Computed values

| crystal | space group | system | method | atomic volume [A^3/atom] |
|---|---|---|---|---|
| InAl11O17 | P63/mmc | - | r²SCAN | 10.7 |
| SrAgTeF | P4/nmm | - | r²SCAN | 22.8 |
| GexSn1−xS (x = 0.893) | Pnma | configurationally random alloy | r2SCAN+rVV10 | 21.5 |
| NixPt1−xSi (x = 0.75) | Pnma | configurationally random alloy | r²SCAN | 12.8 |
| Y2MoCrSi2C | Cm | - | r²SCAN | 16.9 |
| BaNb0.75Sn0.25O3 | Pm-3m | random alloy | r²SCAN | 13.9 |
| Bi3In3S8 | R-3m | - | r2SCAN+rVV10 | 26.5 |
| Ta2Mo2O11 | R-3m | - | r2SCAN+rVV10 | 15.2 |
| Gd0.625Bi0.375VO4 | I41/amd | random alloy | r²SCAN | 14.0 |
| HfxCr1−xSe2 (x = 0.857) | P-3m1 | configurationally random alloy | r2SCAN+rVV10 | 24.4 |
| Bi12Ge0.667Sn0.333O20 | I23 | configurationally random alloy | r²SCAN | 16.1 |
| Fe-langasite Sr3Fe3SbSi2O14 | - | - | r2SCAN+U | 13.5 |